First-principles data

Calculations on NiPtMn6N2 (space group P4/mmm, no. 123) (+2.4% biaxial strain parallel to (001)) with DFT-PBE yield a DOS within ~0.2 eV of EF of 1.217 states/eV per atom.
With AM05, we obtain for ordered Ge0.5Si1.5C3 (space group Cm, no. 8) (+2% biaxial strain in (001), no Poisson relaxation) a DOS within ~0.2 eV of EF of 0.162 states/eV per atom.